Computed values

## ZnBaSi (Pmmm)
r²SCAN results
formation energy: -0.43 eV per atom

## SnLi2SiS4 (Cm)
r²SCAN results
formation energy: -1.01 eV per atom

## C5H6ClCrNO3 (Cc)
r²SCAN+rVV10 results
formation energy: -0.54 eV per atom

## SnZn2K4Si (Amm2)
r²SCAN results
formation energy: -0.17 eV per atom

## Y3GeTe2 (C2/m)
r²SCAN+rVV10 results
formation energy: -1.53 eV per atom

## Mn3Ta (P3m1)
r²SCAN results
formation energy: -0.04 eV per atom

## Nb2RaXe5F22 (Fmmm)
r²SCAN results
formation energy: -2.10 eV per atom

## Pt2InGa3 (Pmc21)
r²SCAN results
formation energy: -0.52 eV per atom

## RbCsB2Cl8 (P-3)
r²SCAN+rVV10 results
formation energy: -1.62 eV per atom

## YbCaSbI (R3m)
r²SCAN+rVV10 results
formation energy: -1.42 eV per atom

## Al2PtCoFe2Ti2 (P-4m2)
r²SCAN results
formation energy: -0.60 eV per atom

## Al2AuNi3Hf2 (P3m1)
r²SCAN results
formation energy: -0.65 eV per atom

## Fe3La4C5 (C2/m)
r²SCAN results
formation energy: -0.17 eV per atom

## HfFeGe (Pnma)
r²SCAN results
formation energy: -0.56 eV per atom

## InMnRbI4 (P21/m)
r²SCAN+U+rVV10 results
formation energy: -0.97 eV per atom

## Al19Co6U2 (C2/m)
r²SCAN results
formation energy: -0.40 eV per atom